Ni3AuGe6 [R-3m] / DFT-r2SCAN / first-neighbor distance r(Ni–Ge) 2.41 Å / first-neighbor distance r(Ni–Au) 2.59 Å
EuGdH$_4$ [P4/mmm, tetragonal] / DFT-r2SCAN / first-neighbor distance r(Gd–H) 2.30 Å / first-neighbor distance r(Eu–H) 2.41 Å
P (phosphorus) [Pmna, orthorhombic] / r2SCAN+rVV10 / P–P nearest-neighbor distance 2.21 Å
RbKCa$_2$As$_2$ [P4mm, tetragonal] / r2SCAN+rVV10 / first-neighbor distance r(Ca–As) 2.94 Å / first-neighbor distance r(K–As) 3.37 Å / first-neighbor distance r(Rb–As) 3.40 Å
C$_7$H$_9$AgF$_4$O$_4$S$_2$ [P$\bar{1}$, triclinic] / r2SCAN+rVV10 / first-neighbor distance r(H–O) 1.05 Å / first-neighbor distance r(H–C) 1.09 Å / first-neighbor distance r(C–O) 1.22 Å / first-neighbor distance r(C–F) 1.35 Å / first-neighbor distance r(C–S) 1.80 Å / first-neighbor distance r(Ag–S) 2.46 Å
SrLa$_3$In$_2$ [Pmm2, orthorhombic] / DFT-r2SCAN / first-neighbor distance r(La–In) 3.23 Å / La–La nearest-neighbor distance 3.29 Å / Sr–Sr nearest-neighbor distance 3.59 Å
NbIr2Zn [I4/mmm] / DFT-r2SCAN / first-neighbor distance r(Ir–Zn) 2.71 Å / first-neighbor distance r(Nb–Ir) 2.71 Å
CuSnSeF [P4/nmm, tetragonal] / DFT-r2SCAN / first-neighbor distance r(Sn–F) 2.48 Å / first-neighbor distance r(Cu–Se) 2.51 Å
Sr$_2$CuAg$_4$Al$_5$ [Amm2, orthorhombic] / DFT-r2SCAN / first-neighbor distance r(Cu–Al) 2.57 Å / first-neighbor distance r(Ag–Al) 2.60 Å / first-neighbor distance r(Sr–Cu) 3.27 Å / first-neighbor distance r(Sr–Ag) 3.34 Å
Y$_8$MgNi$_2$Al [Imm2, orthorhombic] / DFT-r2SCAN / first-neighbor distance r(Y–Ni) 2.79 Å / Mg–Mg nearest-neighbor distance 2.97 Å / first-neighbor distance r(Mg–Al) 2.99 Å / first-neighbor distance r(Y–Al) 3.21 Å / first-neighbor distance r(Y–Mg) 3.34 Å
Sr$_3$LaCo$_2$Ta$_2$O$_{12}$ [Pm, monoclinic] / r2SCAN+U / first-neighbor distance r(Co–O) 1.87 Å / first-neighbor distance r(Ta–O) 1.90 Å / first-neighbor distance r(La–O) 2.41 Å / first-neighbor distance r(Sr–O) 2.49 Å
Mo3Al4Ge2 [C2] / DFT-r2SCAN / first-neighbor distance r(Mo–Ge) 2.60 Å / first-neighbor distance r(Mo–Al) 2.61 Å / Al–Al nearest-neighbor distance 2.62 Å / first-neighbor distance r(Al–Ge) 2.62 Å
CoNi$_2$Ir [Cm, monoclinic] / DFT-r2SCAN / first-neighbor distance r(Co–Ni) 2.49 Å / Ni–Ni nearest-neighbor distance 2.50 Å / first-neighbor distance r(Ni–Ir) 2.55 Å
Hf$_3$Co$_2$Ir [P4/mmm, tetragonal] / DFT-r2SCAN / first-neighbor distance r(Hf–Co) 2.74 Å / first-neighbor distance r(Hf–Ir) 2.81 Å
Y$_6$NiS$_4$ [Cmcm, orthorhombic] / DFT-r2SCAN / first-neighbor distance r(Y–S) 2.74 Å / first-neighbor distance r(Y–Ni) 2.78 Å
C$_{20}$H$_{20}$N$_2$O$_8$Zn [P$\bar{1}$, triclinic] / r2SCAN+rVV10 / first-neighbor distance r(H–O) 0.98 Å / first-neighbor distance r(H–C) 1.08 Å / first-neighbor distance r(C–O) 1.24 Å / first-neighbor distance r(N–C) 1.34 Å / C–C nearest-neighbor distance 1.38 Å / first-neighbor distance r(Zn–O) 2.10 Å
Fe$_2$PtCu [P4/mmm, tetragonal] / DFT-r2SCAN / Fe–Fe nearest-neighbor distance 2.58 Å / first-neighbor distance r(Pt–Cu) 2.58 Å
CaSc(BO$_3$)$_2$ [R$\bar{3}$, rhombohedral] / DFT-r2SCAN / first-neighbor distance r(B–O) 1.37 Å / first-neighbor distance r(Sc–O) 2.11 Å / first-neighbor distance r(Ca–O) 2.38 Å
Ag3AuSe2 [R32] / DFT-r2SCAN / first-neighbor distance r(Au–Se) 2.48 Å / first-neighbor distance r(Ag–Se) 2.80 Å
ZrCrFe [Amm2, orthorhombic] / DFT-r2SCAN / Cr–Cr nearest-neighbor distance 2.47 Å / Fe–Fe nearest-neighbor distance 2.48 Å / first-neighbor distance r(Cr–Fe) 2.50 Å / first-neighbor distance r(Zr–Cr) 2.94 Å / first-neighbor distance r(Zr–Fe) 2.94 Å
LaCo$_2$Ge$_2$ [I4/mmm, tetragonal] / DFT-r2SCAN / first-neighbor distance r(Co–Ge) 2.36 Å / first-neighbor distance r(La–Ge) 3.24 Å
SrMg4Rh2 [P42/mnm] / DFT-r2SCAN / first-neighbor distance r(Mg–Rh) 2.69 Å / first-neighbor distance r(Sr–Rh) 3.19 Å
BaAgZnF$_6$ [C2, monoclinic] / DFT-r2SCAN / first-neighbor distance r(Zn–F) 1.96 Å / first-neighbor distance r(Ag–F) 2.11 Å / first-neighbor distance r(Ba–F) 2.57 Å
Mg$_2$Ir$_2$Si [P4/mbm, tetragonal] / DFT-r2SCAN / first-neighbor distance r(Ir–Si) 2.33 Å / first-neighbor distance r(Mg–Ir) 2.71 Å